First-principles data

[PBE+D3(BJ)] TaMo3S7Te (space group Cm, monoclinic), -1% biaxial strain in the (100) plane: energy relative to the unstrained cell = 3.063 meV/atom, mean in-plane stress, positive in tension = -2.503 GPa
[PBEsol0] La2BiAlO6 (space group C2/m): calculated smallest direct gap = 4.835 eV
[GW (G0W0 from PBE)] NaNbO3 (space group R3m): calculated band gap = 3.85 eV [measured: NaNbO3 (Pbcm): band gap = 3.48 eV]
[DFT-PBEsol] Fe7Ni (space group P-6m2, hexagonal), -3% uniaxial strain along [0001]: lattice constant a = 2.446 Å, lattice constant c = 15.06 Å, density = 9.569 g/cm³, mean distance to the nearest neighbour = 2.340 Å, shortest distance from Fe to its first shell of neighbours = 2.322 Å, longest distance from Fe to its first shell of neighbours = 2.446 Å
[LAK] NaBaCeAsO6 (space group F-43m), -3% biaxial strain in the (001) plane: calculated smallest direct gap = 2.345 eV
[DFT-PBEsol] As3Sb (space group Pm, monoclinic), +1.6% uniaxial strain along [001], other dimensions held: energy relative to the unstrained cell = 2.284 meV/atom, uniaxial stress, positive in tension = 1.904 GPa
[DFT-PBE] ordered AlP0.5As0.5 (space group R3m, rhombohedral), +1.2% biaxial strain in the (0001) plane: energy relative to the unstrained cell = 3.189 meV/atom, mean in-plane stress, positive in tension = 1.934 GPa
[DFT-HSE06] ScPtSb (space group F-43m, cubic), on the lattice of ScNiSb: calculated smallest direct gap = 2.325 eV
[DFT-PBEsol] Cd2ZnS2Se (space group I-4m2, tetragonal), +1% biaxial strain in the (001) plane: energy relative to the unstrained cell = 0.678 meV/atom, mean in-plane stress, positive in tension = 0.543 GPa
[DFT-PBE] TaNb3C2N2 (space group Pmm2, orthorhombic): volume = 11.0 Å³/atom
[DFT-r2SCAN] Ba2LaNbO6 (space group Fm-3m, cubic): calculated smallest direct gap = 3.547 eV
[DFT-r2SCAN] ZB gallium monoarsenide: bulk modulus = 73 GPa [measured: bulk modulus = 75 GPa (cubic)]
[PET-OMat-S (machine-learned potential)] CuCoAl2 (space group Fm-3m, cubic) (remark: without LO-TO splitting): highest zone-center phonon = 313 cm-1
[DFT-PBEsol] Y2GaVO7 (space group Cm), -2.25% uniaxial strain along [010], other dimensions held: calculated band gap = 2.97 eV
[DFT-PBE] wurtzite boron nitride: static dielectric constant = 6.8 [measured: BN (phase not stated): static permittivity = 7.1 (298 K, from infrared measurement)]
[DFT-PBEsol] IrCo2 (space group P-3m1), -0.8% biaxial strain in the (0001) plane: magnetic moment = 1.06 μB/atom
[DFT-PBEsol] BaPb2P2 (space group P-3m1, trigonal): bulk modulus = 33 GPa
[DFT-PBE] InBAsP (space group Pmm2, orthorhombic) (remark: without LO-TO splitting): highest zone-center phonon = 590 cm-1
[DFT-PBE] ZrSiC2 (space group P6_3mc, hexagonal) (remark: doubtful: the cell is unstable against strain in DFT): elastic constant C11 = 176.4 GPa, elastic constant C12 = 181.6 GPa, elastic constant C13 = 88.86 GPa, elastic constant C33 = 341.8 GPa, elastic constant C44 = 5.75 GPa
[SevenNet-l3i5 (machine-learned potential)] Na2ZnTe2 (space group P21/c): shear modulus (Hill average) = 7.45 GPa, Young's modulus (Hill average) = 19.83 GPa, Poisson's ratio (Hill average) = 0.332, longitudinal speed of sound in a polycrystal = 2.728 km/s, transverse speed of sound in a polycrystal = 1.370 km/s, elastic Debye temperature = 146.1 K
[MS2] α-elemental gallium, -3.6% biaxial strain in the (001) plane, other dimensions held: density of states within about 0.2 eV of the Fermi level = 0.178 states/eV per atom
[MACE-MPA-0 (machine-learned potential)] ZrTa3Si4 (space group Pmm2, orthorhombic): volume = 16.3 Å³/atom
[DFT-r2SCAN] ordered Ga0.25Al0.75P (space group Cc, monoclinic): density = 2.789 g/cm³, mean distance to the nearest neighbour = 2.367 Å, lattice constant a = 13.39 Å, lattice constant b = 7.732 Å, lattice constant c = 6.697 Å, β of the conventional cell = 109.5 °
[HSE06@PBE] K4GeCS6 (space group Cm, monoclinic), on the lattice of Ag4GeCS6: calculated band gap = 2.80 eV
[PET-OMat-S (machine-learned potential)] osmium (space group P6_3/mmc, hexagonal), +1% uniaxial strain along [11-20]: lowest optical phonon at the zone centre (negative if imaginary) = 158.7 cm⁻¹
[WC] VSnS2Se2, ultrathin sheet (remark: doubtful): magnetic moment = 0.10 μB/atom
[DFT-PBEsol] wurtzite MgSe (space group P63mc), +3.6% shear strain between [0001] and [11-20]: static dielectric constant = 7.3
[revPBE] Hf4W2BN (space group P-3m1): density of states within about 0.2 eV of the Fermi level = 1.027 states/eV per atom
[DFT-PBE] ordered Si0.5Ge2.5N4 (space group Pm, monoclinic), +3% biaxial strain in the (001) plane: longest distance from Ge to its first shell of neighbours = 1.914 Å, strain normal to the (001) plane = -2.428 %
[DFT-HSE06] SnSb2Te4 (space group R-3m, rhombohedral): calculated band gap = 0.29 eV
[PBE+D3(BJ)] ordered InSe0.5S0.5 (space group P-3m1, trigonal): electron effective mass = 0.10 m_e
[DFT-PBEsol] In2CoNiBi2 (space group R3m, rhombohedral), +2.25% uniaxial strain along [0001]: lattice constant a = 4.391 Å, lattice constant c = 22.73 Å, density = 10.04 g/cm³, mean distance to the nearest neighbour = 2.672 Å, shortest distance from Ni to its first shell of neighbours = 2.673 Å, longest distance from Ni to its first shell of neighbours = 3.031 Å